DFT results

amorphous InGaZnO4, O atom (bonded to 2 In and 1 Ga; 3.48 Å from the defect) at an O vacancy holding one H (charge -1; as H on metal; the missing O was bonded to 3 In and 1 Ga; nearest metals Ga at 1.5 Å, Zn at 1.9 Å, Ga at 2.2 Å, Zn at 3.2 Å and Ga at 3.3 Å); LAK on r2SCAN geometries (remark: such values missed their lab check; a learned potential made the glass; metals trap two of the electrons, and in HSE06 such forms are almost never as stable as charge +1); NQCC C_Q for ¹⁷O: 5.08 MHz